Calculated properties

- monoclinic La2SiO5 (lanthanum oxyorthosilicate) (space group C2/c): r2SCAN electric field gradient (EFG) V_zz at silicon nuclei -1.17 ×10²¹ V/m², EFG asymmetry (Si) 0.80
- Be3Mn4Si3O12Te (space group P-43n): r2SCAN+U electric field gradient (EFG) V_zz at beryllium nuclei 0.00 ×10²¹ V/m², electric field gradient (EFG) V_zz at manganese nuclei 1.26 ×10²¹ V/m², EFG asymmetry (Mn) 0.01, modulus of the manganese nuclear quadrupole coupling e²Qq/h 10.1 MHz, highest nuclear quadrupole resonance frequency of manganese 3.02 MHz, electric field gradient (EFG) V_zz at silicon nuclei 0.56 ×10²¹ V/m²
- Ca3Ga3Ge3O14 (space group P321): r2SCAN electric field gradient (EFG) V_zz at calcium nuclei -2.74 ×10²¹ V/m², EFG asymmetry (Ca) 0.10, modulus of the calcium nuclear quadrupole coupling e²Qq/h 2.70 MHz, highest nuclear quadrupole resonance frequency of calcium 0.578 MHz, electric field gradient (EFG) V_zz at gallium nuclei -6.76 ×10²¹ V/m², EFG asymmetry (Ga) 0.48
- cubic Ti6PdGaN2 (space group Fm-3m): r2SCAN electric field gradient (EFG) V_zz at nitrogen nuclei 0.00 ×10²¹ V/m²
- tetragonal BaPbF4 (space group P4/mmm): r2SCAN electric field gradient (EFG) V_zz at fluorine nuclei 2.26 ×10²¹ V/m², EFG asymmetry (F) 0.79
- orthorhombic CaSnN2 (space group Pna2_1): r2SCAN electric field gradient (EFG) V_zz at calcium nuclei -2.51 ×10²¹ V/m², EFG asymmetry (Ca) 0.57, modulus of the calcium nuclear quadrupole coupling e²Qq/h 2.47 MHz, highest nuclear quadrupole resonance frequency of calcium 0.512 MHz, electric field gradient (EFG) V_zz at tin nuclei -2.13 ×10²¹ V/m², EFG asymmetry (Sn) 0.80
- tetragonal La2Rh3InGe4 (space group P-4m2): r2SCAN electric field gradient (EFG) V_zz at lanthanum nuclei 4.51 ×10²¹ V/m², EFG asymmetry (La) 0.67, modulus of the lanthanum nuclear quadrupole coupling e²Qq/h 22.5 MHz, highest nuclear quadrupole resonance frequency of lanthanum 4.59 MHz, electric field gradient (EFG) V_zz at indium nuclei -4.18 ×10²¹ V/m², EFG asymmetry (In) 0.00
- Hf3VFe4 (space group P4/mmm): r2SCAN electric field gradient (EFG) V_zz at vanadium nuclei -0.46 ×10²¹ V/m², EFG asymmetry (V) 0.00, modulus of the vanadium nuclear quadrupole coupling e²Qq/h 0.577 MHz, highest nuclear quadrupole resonance frequency of vanadium 0.124 MHz